Computed values

- W4S6TeSe (space group Pm, monoclinic): HSE06+D3(BJ) (remark: doubtful: it includes the strain energy of another functional's geometry) formation energy referenced to the P2/m phases of W2S3Se and W2S3Te 3.016 meV atom⁻¹